Simulation summary

monoclinic Ni$_3$Sn$_2$BiSb [Cm], periodic 1/1 multilayer
functional: PBEsol
density of states N(E) averaged over approximately E$_F$ ± 0.4 eV: 0.466 states/eV per atom

tetragonal Li$_2$MgAg [P4/mmm], periodic 1/1 multilayer
functional: vdW-DF
remark: doubtful: it relaxed to a cell whose proportions differ from the given one's by over 8%
density of states N(E) averaged over approximately E$_F$ ± 0.4 eV: 0.350 states/eV per atom
Voigt–Reuss–Hill shear modulus: 16.97 GPa
Young's modulus E in the Hill approximation: 43.96 GPa

TaVCN [P3m1]
functional: LDA
density of states N(E) averaged over approximately E$_F$ ± 0.4 eV: 0.607 states/eV per atom

triclinic TaNbTiCN$_2$ [P1], periodic 2/2 multilayer
functional: AM05
density of states N(E) averaged over approximately E$_F$ ± 0.4 eV: 0.440 states/eV per atom